First-principles data

monoclinic B3 Os1 Ru2 Zr3 in No. 10 by r2SCAN meta-GGA -> volume 13 Å³/atom
(001) tetragonal Hf1 Pd2 Ru2 Zr2 surface in No. 139, slab: large by BEEF-vdW, on RPBE's structures -> adsorption energy of H by BEEF-vdW -0.06 eV, adsorption energy of OH by BEEF-vdW -0.39 eV, adsorption energy of H less that of OH by BEEF-vdW 0.33 eV
rhombohedral Hg2 Pt3 S8 in No. 166 by r2SCAN meta-GGA -> bulk modulus 44 GPa
monoclinic In1 Nb1 O3 in No. 13 by DFT (PBEsol) -> magnetic moment 0.0 μB/atom
hexagonal O3 Ra1 Tc1 in No. 194 by r2SCAN meta-GGA -> magnetic moment 0.0 μB/atom
CdScHf2N2 in P63/mmc by DFT-LDA -> volume 14 Å³/atom
rhombohedral B2 Ca1 Hf1 O6 in No. 148 by r2SCAN meta-GGA -> hole self-trapping energy 0.83 eV, depth of the self-trapped hole's level 2.22 eV
(112̄6) rhombohedral Al1 Ga1 Se3 surface in No. 160 by r²SCAN+rVV10 -> surface energy 0.6 J/m2
tetragonal Pt12 Th1 in No. 139 by DFT (PBEsol) -> density 19.84 g/cm³, states at Fermi level 1.02 per eV per atom
hexagonal Mn1 Se3 V2 in No. 193 by HSE06 hybrid DFT -> calculated least direct gap 2.89 eV, calculated band gap with spin-orbit coupling 2.81 eV
Mn5Co6Si in Immm by r2SCAN meta-GGA -> spin polarisation of the current, negative for the minority spin 100 %, lowest plasma frequency of any direction 2.47 eV, highest plasma frequency of any direction 2.65 eV, resistivity times mean free path 20.0 10⁻¹⁶ Ω m², resistivity times mean free path, along the best axis 18.8 10⁻¹⁶ Ω m², resistivity times mean free path, along the worst axis 21.8 10⁻¹⁶ Ω m²
triclinic Lu8 O19 Si4 in No. 1 by r2SCAN meta-GGA -> density 7.36 g/cm³, energy above competing phases 44 meV/atom, cohesive energy 6.96 eV/atom